| Compound | System | Functional | Remark | Shortest distance from the molecule's N to the surface's H [angstrom] | Shortest distance from the molecule's Hf to the surface's O [angstrom] | Vertical distance of the precursor's Hf above the undisturbed layer's highest heavy atom [angstrom] | Bader charge of the adsorbate [e] |
|---|---|---|---|---|---|---|---|
| amorphous HfO2 with 6.7 OH per nm² | tetrakis(dimethylamido)hafnium adsorbed on a full inhibitor layer of butyl(dimethylamino)dimethylsilane (bound by SiMe2(nBu)(NMe2) + H* → SiC6H15* + C2H7N; 2.5 per nm²), less one molecule per cell,, 1.19 nm² cell | r2SCAN+rVV10 | one patch of a glass that a learned potential made | 1.93 | 2.39 | -0.1 | 0.04 |